First-principles data

chalcopyrite BeSiAs2 by evGW0 from r2SCAN -> smallest direct gap from eigenvalue self-consistent GW0 2.01 eV